Q: What does HSE06 on r2SCAN+rVV10 geometries give for La/Ta co-substituted Pca2₁ ZrO2 (La on 6.25% of cation sites, Ta on 6.25% of cation sites) (all stresses relaxed to zero, one SQS model Zr28La2Ta2O64, homogeneous (not domain-wall) switching with polar and spacer layers swapped)?
A: The theoretical energy band gap (at the transition state) is 5.39 eV.

Q: What does LAK on r2SCAN geometries give for an In atom (bonded to 6 O at 2.08 to 2.39 Å) in amorphous mixed oxide of indium, gallium and zinc in the atomic proportions 10:1:1 (defect-free, melt-quenched sample 4) (remark: such values missed their lab check, which had only other elements; a learned potential made the glass)?
A: The ¹¹⁵In C_Q is 274 MHz.

Q: What does PBEsol on rescaled r2SCAN geometries (VASP) give for interstitial K atom at a coherent twin interface on the (111) plane of Si (Fd-3m, #227) (+1 charge state, referenced to its preferred site in the bulk) (remark: not checked against measurements)?
A: The E_site at d = 0.0 Å from the fault center (next to 6 Si) is -1.479 eV.

Task: estimate the DFT-PBEsol result for carbon atoms inserted at random interstitial positions in Co (P6_3/mmc, #194) (defect-to-lattice-site ratio 12.0:100, initial spin moments aligned parallel).
Answer: crystallographic density Dx 9.04 g cm⁻³ and relative volume difference from the pristine crystal with the same number of sites (uncertain by 0.5 percentage points or more) 7.3 %

Q: What does CCSD(T)//ωB97X-D3(BJ) give for the gas-phase dissociative electron attachment e⁻ + (CH2SiH2)3 → C3H11Si3 (SMILES [CH]1[SiH2]C[SiH2]C[SiH2]1) + H⁻ (parent molecule: 1,3,5-trisilacyclohexane) (remark: not checked against measurements)?
A: The reaction threshold energy from thermochemistry at 0 K is 3.48 eV.

Task: estimate the rev-vdW-DF2 result for H2 on Si-terminated Mo5Si3(110) (remark: this method missed its lab check).
Answer: ΔE_ads (negative for stable adsorption) -0.06 eV

Task: estimate the scalar-relativistic PBE0 result for a two-atom system of uncharged Cu and Br in free space (lowest-energy state found, classical scattering from the repulsive branch, as a function of c.m. collision energy) (remark: not checked against measurements).
Answer: momentum-transfer cross section at 100 eV 3.64 Å², momentum-transfer cross section at 300 eV 2.33 Å², momentum-transfer cross section at 1000 eV 1.32 Å² and momentum-transfer cross section at 3000 eV 0.677 Å²

Q: What does HSE06 (relaxed in HSE06) give for N on O's site in amorphous InGaZnO4 (at an O site originally bonded to Ga at 1.83 Å, Zn at 1.93 Å, Zn at 1.96 Å) (remark: a learned potential made the glass; not checked against measurements, and a related check on crystals missed; the RPA puts such levels lower in energy; one site in one model; includes a lasting rearrangement of the glass)?
A: The (+/-) thermodynamic transition level below the conduction band edge is 1.08 eV.

Task: estimate the binary-encounter-Bethe (BEB) theory on Hartree-Fock orbitals with an ωB97M-V threshold result for gaseous SnH3Br (name: bromotrihydridotin) (remark: not checked against measurements).
Answer: maximum total ionisation cross section by electron impact 9.46 Å² and peak position of the electron-impact ionization cross section 58 eV

Task: estimate the harmonic transition-state theory on rev-vdW-DF2 result for the reaction Al(C2H5)3* → Al(C2H5)2* + C2H5* on Al/Ni-terminated NiAl(110) precovered with 1.8 (Cp) per nm² (1.64 nm² cell) (remark: this method missed its lab check on clean surfaces' barriers; only an estimate, as no saddle converged; may be too fast, as any rise to the separated fragments isn't counted).
Answer: log10 k_fwd (s⁻¹) at 200 °C 9.9, log10 k_fwd (s⁻¹) at 300 °C 10.3, log10 k_fwd (s⁻¹) at 400 °C 10.7 and log10 γ (reaction probability per gas-phase collision with the surface, no blocking by the layer, 300 °C) 0.0

Task: estimate the PBE0-D3(BJ)/SMD//B3LYP-D4 with 12 explicit outer waters result for the aqueous equilibrium [RuF(H2O)5]²⁺ ⇌ [RuF(OH)(H2O)4]⁺ + H⁺ (remark: the same calculation in ωB97M-V/SMD missed its lab check; the method's mean absolute error on like measurements is 2.2 log units).
Answer: dissociation constant (pKa, 25 °C) 2.2

Task: estimate the DFT-HSE06 result for K3Au5In (Imma, #74) (r2SCAN-relaxed structure, a < c < b).
Answer: (ρ₀λ)_a, constant mean free path 28.5 ×10⁻¹⁶ Ω m², (ρ₀λ)_b, constant mean free path 44.8 ×10⁻¹⁶ Ω m², c-axis ρ₀λ figure of merit in the constant-mean-free-path approximation 45.5 ×10⁻¹⁶ Ω m² and constant-mean-free-path ρλ (harmonic mean over the three principal axes) 37.8 ×10⁻¹⁶ Ω m²